DFT results

slab model of the tetragonal Hf<sub>0.5</sub>Zr<sub>0.5</sub>O<sub>2</sub> (101) surface (P42/nmc, free-standing, 6 cation layers), indexed on a 3.6 × 3.6 × 5.2 Å cell, Hf and Zr in alternate planes, bare, doped with 2 N for O and 1 O vacancy per 45 Å² cell, dopants in the outermost cation layer
functional: r2SCAN+rVV10
remark: not checked against measurements; the doped film is only metastable
mean number of cations bound to N: 3.5
mean N bond distance: 2.130 Å
mean Bader charge q<sub>B</sub> of nitrogen: -1.67 e
shortest distance from O vacancy to N: 3.31 Å
N–N nearest-neighbour separation: 2.75 Å
mean Δ(bond vector) far from dopants: 0.01 Å